DFT results

formula & case & method & remark & log10 of the equilibrium fractional coverage by the intact molecule, ignoring reactions (250 °C) \\
\hline
methylated amorphous SiO2 (a model of SiOCH), with 2.8 Si-CH3 and 1.4 OH per nm², carrying the product of O-H* + CoCp(CO)2 → O-Co(CO)2* + CpH & H2 adsorbed, 1.45 nm² periodic slab, gas held at 10 Pa & transition-state theory on r²SCAN+rVV10 & not checked against measurements; a structure isn't fully relaxed; one patch of a glass that a learned potential made; the slab may have a lower form & -8.5 \\
clean TiN(100) & (1,3-cyclohexadiene)(p-cymene)ruthenium adsorbed on a full inhibitor layer of bis(dimethylamino)dimethylsilane (bound by SiMe2(NMe2)2 → SiC4H12N* + C2H6N*; 1.1 per nm²), 1.78 nm² periodic slab, gas held at 10 Pa & transition-state theory on r²SCAN+rVV10 & not checked against measurements; with estimated vibrations & -7.8 \\
bare Cu(111) & tricarbonyl(1,3-cyclohexadiene)ruthenium adsorbed on a full inhibitor layer of pyridine (bound by pyridine → C5H4N* + ½ H2; 4.7 per nm²), less one molecule per cell,, 1.48 nm² cell, gas at 10 Pa & transition-state theory on optB88-vdW//r²SCAN+rVV10 & not checked against measurements; with estimated vibrations & -6.8 \\
bare tungsten(110) & tris(acetylacetonato)ruthenium adsorbed, 1.48 nm² periodic slab, gas held at 10 Pa & transition-state theory on r²SCAN+rVV10 & crowded by its periodic images; the adsorbed molecule has a nearly broken bond & 0.0 \\
amorphous Al$_{2}$O$_{3}$ surface with an OH density of 7.2 nm⁻² & trimethylindium adsorbed on a full inhibitor layer of aniline (bound by aniline + OH* → C6H6N* + H2O; 4.5 per nm²), 1.11 nm² periodic slab, gas held at 10 Pa & transition-state theory on rev-vdW-DF2//r²SCAN+rVV10 & not checked against measurements; one patch of a glass that a learned potential made; the slab has a lower form; with estimated vibrations & -9.3 \\
bare molybdenum(110) & triisobutylaluminium adsorbed on a full inhibitor layer of butanethiol (bound by BuSH → C4H9S* + ½ H2; 5.9 per nm²), 1.54 nm² periodic slab, gas held at 10 Pa & transition-state theory on r²SCAN+rVV10 & not checked against measurements; with estimated vibrations & -9.6 \\
amorphous HfO$_{2}$ surface with an OH density of 6.7 nm⁻² & Hf(NO3)4 adsorbed on a full inhibitor layer of aniline (bound by aniline + OH* → C6H6N* + H2O; 4.2 per nm²), less one molecule per cell,, 1.19 nm² periodic slab, gas held at 10 Pa & transition-state theory on optB88-vdW//r²SCAN+rVV10 & not checked against measurements; one patch of a glass that a learned potential made; with estimated vibrations & -5.2 \\
bare Ru(0001) & bis(ethylcyclopentadienyl)ruthenium adsorbed on a full inhibitor layer of benzoic acid (bound by PhCOOH → C7H5O2* + ½ H2; 1.9 per nm²), 1.57 nm² cell, gas at 10 Pa & transition-state theory on r²SCAN+rVV10 & not checked against measurements; with estimated vibrations & -6.0 \\